AuAgIr2Y4C2 (I4/mmm) was studied in WC (remark: doubtful: it includes the strain energy of another functional's geometry), where its energy relative to the composition-weighted average of Y2IrAuC and Y2IrAgC in their P4/mmm forms equals -0.883 meV/atom.